{"formula": "Bi2SbTe3", "sg": "P3m1", "xc": "PBEsol+D3", "remark": "doubtful: it includes the strain energy of another functional's geometry", "E_f [eV atom⁻¹]": -0.18}